Calculated properties

a-InGaZnO4, O atom (neighbours Ga at 1.90 Å (which has 4 O), Zn at 2.00 Å (4 O), Zn at 2.06 Å (3 O), Zn at 2.10 Å (4 O); 3.1 Å from the defect) at an O vacancy holding one H (charge 0; as H on metal; the missing O was bonded to 3 In and 1 Zn; nearest metals Zn at 1.8 Å, In at 1.9 Å, In at 2.3 Å, In at 2.3 Å and Ga at 3.5 Å) | HSE06 on r²SCAN geometries (remark: not checked against measurements; a learned potential made the glass; it may ionize in a larger cell; this form is never the stable one in HSE06) | ¹⁷O a_iso -78.1 MHz | principal ¹⁷O hyperfine coupling constant of smallest magnitude -73.1 MHz | principal ¹⁷O hyperfine coupling constant of intermediate magnitude -73.4 MHz | largest-magnitude principal component of the oxygen-17 hyperfine interaction -87.8 MHz